Simulation summary

low-density a-InGaZnO4 (ρ = 5.24 g/cm³), O atom (neighbours In at 2.05 Å (which has 5 O), Zn at 2.06 Å (4 O), Zn at 2.06 Å (4 O), Zn at 2.09 Å (4 O)), defect-free, quenched sample 4, 1 eV broadening, energy scale calibrated to ZnO's measured peak by LAK with a full core hole on r²SCAN geometries (remark: not checked against measurements; a learned potential made the glass) → O K-edge XAS peak cross-section (1st of 4 peaks) 1.02 Mb, oxygen K-edge photoabsorption cross section at peak 2 of 4 1.02 Mb, photoabsorption cross-section σ at the 3rd of 4 O K-edge peaks 0.37 Mb, O K-edge XAS intensity at the top of peak 4 of 4 (as a cross section) 0.39 Mb